Simulation summary

crystal & case & functional & remark & result \\
\hline
F-terminated amorphous HfO$_2$ (6.7 F nm⁻²) & reaction MoO2Cl2 → MoO2Cl* + Cl* at a full inhibitor layer of (dimethylamino)trimethylsilane (bound by SiMe3(NMe2) + F* → C2H6N* + SiC3H9F; 2.5 per nm²), 1.19 nm² cell, gas at 10 Pa & transition-state theory on rev-vdW-DF2//r2SCAN+rVV10 & not checked against measurements; from a constrained structure, not a true saddle; one patch of a glass that a learned potential made; the product can fall back, so it assumes a further step that takes 1 s; the slab has a lower form; with estimated vibrations & base-10 logarithm of the per-site net rate in s⁻¹ at 250 °C, assuming no competing reactions -6.2; base-10 logarithm of the per-site net rate in s⁻¹ at 400 °C, assuming no competing reactions -7.8; base-10 logarithm of the per-site net rate in s⁻¹ at 550 °C, assuming no competing reactions -8.7 \\
amorphous SiO2 with 4.1 OH per nm² & reaction O-[C3H9Si]* + GaMe3 → O-GaMe2* + [C3H9Si]Me (GaMe3 = trimethylgallium) at a full inhibitor layer of (dimethylamino)trimethylsilane (bound by SiMe3(NMe2) + H* → SiC3H9* + C2H7N; 2.8 per nm²), less one molecule per cell,, 1.45 nm² cell, gas at 10 Pa & transition-state theory on optB88-vdW//r2SCAN+rVV10 & not checked against measurements; includes a rearrangement of the surface; one patch of a glass that a learned potential made; the slab has a lower form; with estimated vibrations & base-10 logarithm of the per-site net rate in s⁻¹ at 150 °C, assuming no competing reactions -20.6; base-10 logarithm of the per-site net rate in s⁻¹ at 250 °C, assuming no competing reactions -17.1; base-10 logarithm of the per-site net rate in s⁻¹ at 350 °C, assuming no competing reactions -14.6 \\
bare Ru(0001) slab & reaction Hf(MeCp)2Me2 → Hf(MeCp)Me2* + MeCp* (Hf(MeCp)2Me2 = dimethylbis(methylcyclopentadienyl)hafnium) at a full inhibitor layer of butanethiol (bound by BuSH → C4H9S* + ½ H2; 5.7 per nm²), 1.57 nm² cell, gas at 10 Pa & transition-state theory on r2SCAN+rVV10 & not checked against measurements; a surface atom is drawn up, over an unknown barrier; from a constrained structure, not a true saddle; the final products' energy is unknown; the top may be a constrained point on the way into the layer; with estimated vibrations & base-10 logarithm of the per-site net rate in s⁻¹ at 150 °C, assuming no competing reactions -83.8; base-10 logarithm of the per-site net rate in s⁻¹ at 250 °C, assuming no competing reactions -68.4; base-10 logarithm of the per-site net rate in s⁻¹ at 350 °C, assuming no competing reactions -58.0 \\
bare noncrystalline Al$_2$O$_3$ & reaction [C6H6N]* + HfCl4 → Cl* + [C6H6N]HfCl3 at a full inhibitor layer of aniline (bound by aniline → C6H6N* + H*; 2.7 per nm²), 1.11 nm² cell, gas at 10 Pa & transition-state theory on optB88-vdW//r2SCAN+rVV10 & not checked against measurements; from a constrained structure, not a true saddle; one patch of a glass that a learned potential made; the products lie above the transition state; with estimated vibrations & base-10 logarithm of the per-site net rate in s⁻¹ at 150 °C, assuming no competing reactions -0.3; base-10 logarithm of the per-site net rate in s⁻¹ at 250 °C, assuming no competing reactions 1.6; base-10 logarithm of the per-site net rate in s⁻¹ at 350 °C, assuming no competing reactions 2.2 \\
bare W(110) slab & reaction [C6H6N]* + MoCp2H2 → H* + [C6H6N]MoH(C5H5)2* (MoCp2H2 = bis(cyclopentadienyl)dihydridomolybdenum) at a full inhibitor layer of aniline (bound by aniline → C6H6N* + ½ H2; 2.7 per nm²), 1.48 nm² cell, gas at 10 Pa & transition-state theory on r2SCAN+rVV10 & not checked against measurements; from a constrained structure, not a true saddle; the product can fall back, so it assumes a further step that takes 1 s; the true top may be higher; with estimated vibrations & base-10 logarithm of the per-site net rate in s⁻¹ at 150 °C, assuming no competing reactions -9.7; base-10 logarithm of the per-site net rate in s⁻¹ at 250 °C, assuming no competing reactions -8.8; base-10 logarithm of the per-site net rate in s⁻¹ at 350 °C, assuming no competing reactions -9.6 \\
clean (100) surface of TiN & reaction Ru(tmm)(CO)3 → Ru(tmm)(CO)2* + CO* (Ru(tmm)(CO)3 = tricarbonyl(trimethylenemethane)ruthenium) at a full inhibitor layer of benzoic acid (bound by PhCOOH → C7H5O2* + ½ H2; 5.6 per nm²), 1.78 nm² cell, gas at 10 Pa & transition-state theory on optB88-vdW//r2SCAN+rVV10 & not checked against measurements; a surface atom is drawn up, over an unknown barrier; from a constrained structure, not a true saddle; the final products' energy is unknown; with estimated vibrations & base-10 logarithm of the per-site net rate in s⁻¹ at 150 °C, assuming no competing reactions -79.4; base-10 logarithm of the per-site net rate in s⁻¹ at 250 °C, assuming no competing reactions -64.7; base-10 logarithm of the per-site net rate in s⁻¹ at 350 °C, assuming no competing reactions -54.7 \\
bare Cu(100) slab & reaction Ru(EtCp)2 → C14H17Ru* + H* (by C-H scission; Ru(EtCp)2 = bis(ethylcyclopentadienyl)ruthenium) at a full inhibitor layer of aniline (bound by aniline → C6H6N* + ½ H2; 3.9 per nm²), 1.01 nm² cell, gas at 10 Pa & transition-state theory on r2SCAN+rVV10 & not checked against measurements; assumes that the H is carried off; crowded by its periodic images; with estimated vibrations & base-10 logarithm of the per-site net rate in s⁻¹ at 150 °C, assuming no competing reactions -23.3; base-10 logarithm of the per-site net rate in s⁻¹ at 250 °C, assuming no competing reactions -19.0; base-10 logarithm of the per-site net rate in s⁻¹ at 350 °C, assuming no competing reactions -16.1 \\
amorphous Si3N4 with 4.3 NH2 and 4.3 NH per nm² & reaction N-H* + HfCl4 → N-HfCl3* + HCl at a full inhibitor layer of pinacolborane (bound by HBpin + H* → BC6H12O2* + H2; 1.7 per nm²), 1.16 nm² cell, gas at 10 Pa & transition-state theory on r2SCAN+rVV10 & not checked against measurements; an unconfirmed saddle; its edge-sharing tetrahedra may be unusually reactive; one patch of a glass that a learned potential made; the separated products may be too high; the slab has a lower form; with estimated vibrations & base-10 logarithm of the per-site net rate in s⁻¹ at 150 °C, assuming no competing reactions -2.5; base-10 logarithm of the per-site net rate in s⁻¹ at 250 °C, assuming no competing reactions 0.7; base-10 logarithm of the per-site net rate in s⁻¹ at 350 °C, assuming no competing reactions 1.8 \\